Simulation summary

Calculations on a Zn atom (bonded to 4 O; to 5 O without the defect; 2.50 Å from the defect) at an O vacancy holding one H (charge -1; as H on metal; the missing O was bonded to 2 Ga and 1 Zn; nearest metals Ga at 1.9 Å, Zn at 2.5 Å, Ga at 2.9 Å, Ga at 3.1 Å and In at 3.6 Å) in non-crystalline InGaZnO4 with r2SCAN (remark: such values missed their lab check; a learned potential made the glass; metals trap two of the electrons, and in HSE06 such forms are almost never as stable as charge +1; includes a lasting rearrangement of the glass) yield a ⁶⁷Zn NQCC (C_Q) of 21.9 MHz and a quadrupole asymmetry parameter η of 0.43.